cubic La2Hf2O7(110) grown on tetragonal MgF2(100) / r²SCAN+rVV10 with HSE06 band edges / valence band offset E_v(La2Hf2O7) − E_v(MgF2): 4.20 eV / conduction band offset E_c(La2Hf2O7) − E_c(MgF2): 0.470 eV
monoclinic AlGa3N4(010) [wurtzite (11-20)] grown on rhombohedral CdCN2(01-12) / r²SCAN+rVV10 with HSE06 band edges / valence band offset E_v(AlGa3N4) − E_v(CdCN2): 0.469 eV / conduction band offset E_c(AlGa3N4) − E_c(CdCN2): 0.604 eV
P42/mnm TiO2(100) on R-3c LaAlO3(11-20) / r²SCAN+rVV10 with HSE06 band edges / valence band offset E_v(TiO2) − E_v(LaAlO3): -0.0825 eV / conduction band offset E_c(TiO2) − E_c(LaAlO3): -1.95 eV
cubic CdS(110) grown on monoclinic Ba2ZnO3(010) / r²SCAN+rVV10 with HSE06 band edges / valence band offset E_v(CdS) − E_v(Ba2ZnO3): -1.23 eV / conduction band offset E_c(CdS) − E_c(Ba2ZnO3): -3.59 eV
Pcca BiGaO3(001) on P63mc ZnO(11-20) / r²SCAN+rVV10 with HSE06 band edges / valence band offset E_v(BiGaO3) − E_v(ZnO): 0.342 eV / conduction band offset E_c(BiGaO3) − E_c(ZnO): 0.761 eV
cubic CdSe(110) grown on cubic BaSnO3(110), lattice match 2 / r²SCAN+rVV10 with HSE06 band edges / valence band offset E_v(CdSe) − E_v(BaSnO3): 1.80 eV / conduction band offset E_c(CdSe) − E_c(BaSnO3): 0.609 eV
orthorhombic CaSc2O4(001) grown on cubic GaN(110) / r²SCAN+rVV10 with HSE06 band edges / valence band offset E_v(CaSc2O4) − E_v(GaN): -1.50 eV / conduction band offset E_c(CaSc2O4) − E_c(GaN): 0.697 eV
tetragonal AgAlTe2(101) grown on tetragonal ZrGeO4(112) / r²SCAN+rVV10 with HSE06 band edges / valence band offset E_v(AgAlTe2) − E_v(ZrGeO4): 3.45 eV / conduction band offset E_c(AgAlTe2) − E_c(ZrGeO4): -0.406 eV
cubic Rb2PbCl6(110) grown on cubic InP(110) / r²SCAN+rVV10 with HSE06 band edges / valence band offset E_v(Rb2PbCl6) − E_v(InP): -2.11 eV / conduction band offset E_c(Rb2PbCl6) − E_c(InP): -1.21 eV
R-3m Sb2Te3(0001) on F-43m InP(111)B / r²SCAN+rVV10 with HSE06 band edges / valence band offset E_v(Sb2Te3) − E_v(InP): 0.780 eV / conduction band offset E_c(Sb2Te3) − E_c(InP): -0.390 eV
cubic ZnGa2O4(110) grown on cubic GaAs(110) / r²SCAN+rVV10 with HSE06 band edges / valence band offset E_v(ZnGa2O4) − E_v(GaAs): -3.28 eV / conduction band offset E_c(ZnGa2O4) − E_c(GaAs): -0.165 eV
cubic SrO(100) grown on cubic TbN(100) / r²SCAN+rVV10 with HSE06 band edges (remark: 4f levels left out) / valence band offset E_v(SrO) − E_v(TbN): -2.70 eV / conduction band offset E_c(SrO) − E_c(TbN): 1.35 eV
orthorhombic GeAsSe(001) grown on rhombohedral RhF3(01-12) / r²SCAN+rVV10 with HSE06 band edges / valence band offset E_v(GeAsSe) − E_v(RhF3): 1.19 eV / conduction band offset E_c(GeAsSe) − E_c(RhF3): 0.262 eV
P-4m2 InGaP2(100) [zincblende (110)] on Pa-3 PtP2(110), fit 2 / r²SCAN+rVV10 with HSE06 band edges / valence band offset E_v(InGaP2) − E_v(PtP2): 0.0411 eV / conduction band offset E_c(InGaP2) − E_c(PtP2): 0.0643 eV
cubic GaAs(100) grown on orthorhombic CaSnO3(010), lattice match 3 / r²SCAN+rVV10 with HSE06 band edges / valence band offset E_v(GaAs) − E_v(CaSnO3): 2.92 eV / conduction band offset E_c(GaAs) − E_c(CaSnO3): 0.0206 eV
P42/m La2Pd2O5(110) on C2/m Ga2O3(100) / r²SCAN+rVV10 with HSE06 band edges / valence band offset E_v(La2Pd2O5) − E_v(Ga2O3): 2.10 eV / conduction band offset E_c(La2Pd2O5) − E_c(Ga2O3): 0.796 eV